1. tetragonal ZrTiCoPd (space group P4mm, #99): DFT (r2SCAN) number of 4d electrons per zirconium atom in filled states 3.1, Zr 4d-band center vs. E_F (occupied states) -1.95 eV, number of 3d electrons per titanium atom in filled states 2.9, Ti 3d-band center vs. E_F (occupied states) -2.41 eV, number of 3d electrons per cobalt atom in filled states 7.8, Co 3d-band center vs. E_F (occupied states) -2.46 eV
2. orthorhombic Lu2ReC2 (space group Pnma, #62): DFT (r2SCAN) E_f -0.59 eV/atom
3. tetragonal Sr2LaAu2 (space group P4/mbm, #127): DFT (r2SCAN) interband imaginary permittivity ε″ at 3 eV 3.9, interband imaginary permittivity ε″ at 5 eV 6.3
4. tetragonal Ba3Gd2O5Br2 (space group I4/mmm, #139): DFT (r2SCAN) average QTAIM charge of Ba 1.55 e, average QTAIM charge of Gd 2.05 e, average QTAIM charge of O -1.43 e, average QTAIM charge of Br -0.79 e
5. Bi3CuO6 (space group P2/m): r²SCAN + spin-orbit coupling hole-band spin splitting 0.00 meV, linear spin-splitting coefficient for holes 0.00 eV Å, spin-orbit-induced spin splitting in the conduction band 0.00 meV, spin-splitting parameter α of the conduction band 0.00 eV Å
6. cubic Sc4Rh7P6 (space group Im-3m, #229): DFT (r2SCAN) V/N 14.7 Å3/atom
7. monoclinic Na2SnTeO6 (space group P2_1/c, #14): r²SCAN + spin-orbit coupling hole-band spin splitting 0.00 meV, linear spin-splitting coefficient for holes 0.00 eV Å, spin-orbit-induced spin splitting in the conduction band 0.00 meV, spin-splitting parameter α of the conduction band 0.00 eV Å
8. Ho3Os (space group Pnma): DFT (r2SCAN) Re(ε) at 633 nm 3.7, imaginary permittivity ε″ at 633 nm 21
9. monoclinic Sr3BiMn2Ti2O12 (space group C2/m, #12): r²SCAN+U E_f -2.75 eV/atom
10. monoclinic Sr2CaBiO6 (space group P2_1/c, #14): DFT (r2SCAN) 46 component of the elastic stiffness tensor in Voigt notation 0.2 GPa
11. BaHgPaBr6 (space group P-31c): r²SCAN+rVV10 shifted to the HSE06 gap direct absorption edge (α = 1 μm⁻¹) 3.60 eV, computed absorption onset relative to the band gap 0.85 eV, direct absorption edge (α = 10 μm⁻¹) 4.16 eV, direct absorption coefficient at 589 nm 0.00 per μm, ideal solar conversion efficiency of a 0.5 micron thick PV cell without phonon-assisted absorption 1.1 %
12. trigonal CsPaPt2Sb2 (space group P-3m1, #164): r²SCAN+rVV10 number of 5p electrons per cesium atom in filled states 6.0, Cs 5p-band center vs. E_F (occupied states) -9.84 eV, number of 6d electrons per protactinium atom in filled states 3.0, Pa 6d-band center vs. E_F (occupied states) -3.40 eV, number of 5f electrons per protactinium atom in filled states 1.7, Pa 5f-band center vs. E_F (occupied states) -1.53 eV